Simulation summary

LDA run on Ni4P2Zr(001) [P42/mnm, #136], 3.5 Å thick film (remark: doubtful: it includes the strain energy of another functional's geometry) finished: surface energy per unit area = 2.39 J/m2